{"formula": "InSb₃Se₆", "case": "free-standing 2D crystal", "xc": "PBE+D3(BJ)", "remark": "doubtful", "EA [eV]": 4.63}
{"formula": "PtSe₂", "case": "free-standing 2D crystal, on the lattice of PtS2", "xc": "GGA-PBEsol", "EA [eV]": 4.32}
{"formula": "InGaSe₂", "case": "free-standing 2D crystal, +0.8% uniaxial strain in its plane, at right angles to a shortest lattice vector", "xc": "HSE06+D3(BJ)", "remark": "doubtful", "EA [eV]": 4.15}
{"formula": "MoSeTe", "case": "free-standing 2D crystal", "xc": "HSE06@PBE", "EA [eV]": 3.51}
{"formula": "InScSTe₂", "case": "free-standing 2D crystal", "xc": "HSEsol", "remark": "doubtful", "EA [eV]": 4.61}
{"formula": "SnCdS₂", "case": "free-standing 2D crystal", "xc": "r²SCAN", "remark": "doubtful", "EA [eV]": 3.92}
{"formula": "Hf₄ZrSe₁₀", "case": "free-standing 2D crystal, +4.8% biaxial strain in its plane", "xc": "r²SCAN", "EA [eV]": 4.92}
{"formula": "InS", "case": "sheet, +1.2% uniaxial strain along a shortest lattice vector", "xc": "GGA-PBEsol", "EA [eV]": 4.57}
{"formula": "GeS", "case": "free-standing 2D crystal", "xc": "HSE06@PBE", "EA [eV]": 2.95}
{"formula": "CdF2", "case": "sheet", "xc": "LDA", "EA [eV]": 5.34}
{"formula": "Bi₃SbSe₆", "case": "free-standing 2D crystal, +2% uniaxial strain in its plane, at right angles to a shortest lattice vector", "xc": "PBE0@PBE", "remark": "doubtful", "EA [eV]": 4.68}
{"formula": "GeSnSe4", "case": "sheet, on the lattice of ZrSnSe4", "xc": "r²SCAN", "EA [eV]": 5.73}
{"formula": "SnS₂", "case": "free-standing 2D crystal, +3% biaxial strain in its plane", "xc": "GGA-PBEsol", "EA [eV]": 5.35}
{"formula": "HfNI", "case": "free-standing 2D crystal", "xc": "LDA", "EA [eV]": 4.29}
{"formula": "HfSnS₄", "case": "free-standing 2D crystal", "xc": "revPBE", "EA [eV]": 6.14}
{"formula": "HgI₂", "case": "free-standing 2D crystal", "xc": "HSE06@PBE", "EA [eV]": 4.00}
{"formula": "Sn₃SeS₅", "case": "free-standing 2D crystal", "xc": "MS2", "remark": "doubtful", "EA [eV]": 4.95}
{"formula": "MoS₂", "case": "free-standing 2D crystal, +1% uniaxial strain along a shortest lattice vector", "xc": "LDA", "EA [eV]": 4.64}
{"formula": "NbSeSCl₂", "case": "free-standing 2D crystal, on the lattice of NbSeSBr2", "xc": "PBE0@PBE", "EA [eV]": 2.90}
{"formula": "Cd₂SSe", "case": "free-standing 2D crystal", "xc": "LAK", "remark": "doubtful", "EA [eV]": 4.36}
{"formula": "Sn₂SSe", "case": "free-standing 2D crystal, on the lattice of Ge2SSe", "xc": "GGA-PBEsol", "EA [eV]": 3.23}
{"formula": "SnSe", "case": "free-standing 2D crystal", "xc": "HSE03", "EA [eV]": 3.27}
{"formula": "ZrPtS₂Se₂", "case": "free-standing 2D crystal", "xc": "r²SCAN", "remark": "doubtful", "EA [eV]": 5.16}
{"formula": "ScSbI₆", "case": "free-standing 2D crystal", "xc": "HSE", "EA [eV]": 3.45}